When a substitutional copper impurity at the silicon site (Cu_Si) in Si2N2O [Cmc2_1, orthorhombic] (N↑ − N↓ equivalent to 1 μB at q = -2 and 0 μB at q = -3) is calculated with DD-r²SCAN (remark: such values missed their lab check), the emission FWHM at 0 K for hole capture in charge state -3 is 0.56 eV.

When a C atom (bonded to H and 2 C) of intact adsorbed hexafluoroacetylacetone (enol) on fluorinated wurtzite ZnO(10-10) slab, 11.9 F per nm² (at a coverage of 0.75/nm²) is calculated with r²SCAN on r²SCAN+rVV10 geometries (remark: the surface is metastable, as it has a lower form; at best metastable, as a reacted form is lower; a bond of the surface opens; less sure, as electrons probably drifted into a level that the hole pulls down), the net Bader charge of the core-ionized carbon atom, core-hole charge included is -1.22 e and the screening electrons gained by the adsorbate with the core hole (Bader count, which overstates charge transfer) is 0.16.

When C on B's site next to Mg on B's site in BN [F-43m] (charge -2, atom: Mg with 4 N at 1.81 to 1.85 Å, part of the defect) is calculated with r²SCAN ΔSCF (remark: such values missed their lab check, which had only other elements; the frozen core may make Mg's shifts 10 to 20% too large), the ΔEB(Mg 2p) relative to Mg_B (q = -1) is -0.29 eV, the initial-state component of the Mg 2p XPS chemical shift, referenced to magnesium substituting for boron in the -1 charge state is -0.29 eV and the core-hole screening contribution to the Mg 2p binding-energy shift with respect to substitutional Mg_B with charge -1 is 0.00 eV.

We ran PBEsol ΔSCF on r²SCAN+rVV10 geometries on a surface Cu atom (bonded to 9 Cu, and to C and Co of the adsorbate; 0.1 Å above the adsorbate-free surface's top heavy atom; one of 5 alike) beside intact adsorbed dicobalt hexacarbonyl tert-butylacetylene on uncovered (111) face of copper (at a coverage of 0.67/nm²) (remark: its lab check passed, but had no case like this; partly dissociated, with a bond stretched by over 18%) and found that its Cu 2p3/2 BE (vs. EF, one-point calibration to experiment) is 932.94 eV and its Cu 2p3/2 binding energy shift relative to the substrate peak is 0.13 eV.

We ran r²SCAN on a chlorine–nitrogen defect pair (Cl_S–N_S) in 2H-MoS2 [P6_3/mmc, hexagonal] (2H polytype, at the measured lattice, charge 0, atom: Mo with 1 N at 2.00 Å, 4 S at 2.40 Å and 1 Cl at 2.52 Å, 2.0 Å from the defect) and found that its ground-state Bader charge of Mo is 1.42 e and its shift in the QTAIM atomic charge of Mo from its value in the defect-free crystal is 0.16 e.

When interstitial H close to the interface of HfO2 on the In-terminated (001) surface of InP (6.2 Å into the InP from interface 2, the lower cation-terminated (001) face of InP against HfO2, bonded to 1 P at charge +1, bonded to 1 In at charge -1) is calculated with HISS (remark: one site in one model; one charge is only metastable; its depth differs with its charge; the same calculation in HSE06 missed its lab check), the trap energy ET − EV for the +1/0 transition, with respect to the InP valence band is 1.97 eV.

We ran PBEsol on the band of the antisymmetric deformation of CH3 bonded to Ga (4 modes per cell) at the reacting site before the step O-GaMe2* + H2O → O-GaMe(OH)* + CH4 (earlier: GaMe3 binds at O-H and loses Me as CH4) on amorphous InGaZnO4 with 6.9 OH per nm² (1.2 nm² cell) (remark: such values missed their lab check in r2SCAN+rVV10; one small patch, and a learned potential made the glass; noisy force constants) and found that its intensity-weighted mean harmonic frequency is 1380 cm⁻¹.

When a short-circuited Pt(111)/Hf0.5Zr0.5O2(111)/Pt(111) capacitor with the film in the ferroelectric Pca2_1 phase (6 cation planes thick, ordered alloy, fcc Pt strained to fit the film, abrupt single-domain model, polarization counted from cubic fluorite, with Al in place of all the outermost cations and 1/2 O removed for each outermost cation at its top interface, polarized away from the top interface) is calculated with r²SCAN+rVV10 (remark: not checked against measurements; an electrode reconstructed; an electrode reconstructed in the reference capacitor), the change in conduction band offset at the top electrode relative to the stoichiometric interface is 0.01 eV.

We ran PBE0-D3(BJ)//ωB97X-D3(BJ) on the gas-phase oxidative addition IrCl(CO)3 + CH3OH → IrH(CH3O)Cl(CO)3 (remark: the same calculation in ωB97M-V missed its lab check on activation energies) and found that its ΔH‡ (298 K, singlet path, vs. separated reactants) is 167.5 kJ/mol.

We ran r²SCAN+rVV10 on Co_5 supported on α-cristobalite SiO2(101) at a surface NH2 coverage of 4.9 nm⁻² (best structure from the search, no reaction with the substrate) (remark: this method missed its lab check; may include a change of the surface itself; the surface is metastable, as it has a lower form) and found that its Eb = [n E_adatom/slab − E_cluster/slab − (n − 1) E_slab]/n is 1.04 eV and its average binding energy per atom of the supported cluster, free-atom reference (positive = bound) is 2.56 eV.

When the third saddle point along the aqueous acidic hydrolysis path of the Ge-O bond of Ge(OH)3-OGe(OH)3 (cluster model for GeO2) with H3O⁺ (6 further explicit waters, etchant at 1 mol/L, associative path; at this point: H transfer) is calculated with ωB97M-V/SMD//B3LYP-D4, the Ge–O(leaving group) Wiberg bond index is 0.40, the q_IAO(central Ge) is 1.75 e and the IAO-derived partial atomic charge on the O being displaced is -0.80 e.

When (Ca,Nb)-codoped HfO2 in the non-polar Pbcn phase, with Ca on 6.25% and Nb on 12.5% of cation sites (σ = 0, single SQS configuration, Hf26Nb4Ca2O64) is calculated with r²SCAN+rVV10, the effective CN of Nb is 5.4, the average bond length lav of Nb is 1.979 Å, the effective CN of Hf is 5.8, the average bond length lav of Hf is 2.081 Å, the effective CN of Ca is 6.0 and the average bond length lav of Ca is 2.300 Å.

When BAs [F-43m, cubic] (under (111)[1-10] shear, all other stress components relaxed) is calculated with r²SCAN (remark: not checked against measurements), the engineering shear strain γ at the ideal shear strength is 31.5 %.

When a Ti atom (bonded to 3 N at 2.00 to 2.09 Å, 1 F at 2.12 Å and 1 O at 2.19 Å; bonded to the added F; in the electrode's outer plane that the polarization points away from) at interstitial F (2.1 Å into the orthorhombic Hf0.5Zr0.5O2 from the electrode's outer plane that the polarization points away from) in a stack of o-Hf0.5Zr0.5O2 layer with TiN(111) contacts on both sides and a surplus of 5.6 O atoms per nm² is calculated with PBEsol ΔSCF on r²SCAN geometries (remark: atoms' shifts narrowly missed their lab check; one small model of the interface; the oxide has a head-to-head domain wall), the Ti 2p binding energy shift with respect to the same atom without the defect is -0.13 eV, the initial-state part of the defect-induced Ti 2p BE shift (same atom, with vs. without the defect) is -0.15 eV and the screening part of the defect-induced Ti 2p core-level shift (same atom, with vs. without the defect) is 0.02 eV.

When the gas-phase dissociative ionization e⁻ + CoCp(NMe3) → Co(NMe3) + Cp⁺ + 2 e⁻ is calculated with r²SCAN-D4//ωB97X-D3(BJ) (remark: not checked against measurements), the thermochemical threshold at 0 K is 11.74 eV.

When a substitutional cobalt impurity at the titanium site (Co_Ti) in tetragonal SrTiO3 (charge -1, spin 2, about C1 symmetry, nucleus: Co with 6 O at 1.85 to 2.03 Å, part of the defect and with the most spin) is calculated with PBEsol on HSE06 geometries (remark: transition-metal guests' couplings missed their lab check; the ground state is unsure; some of the distortion may be the host's own; the orbital term is left out, and may be large), the ⁵⁹Co isotropic hyperfine parameter a is -121 MHz and the ⁵⁹Co anisotropic HFCC T (A∥ = a_iso + 2T) is 38.6 MHz.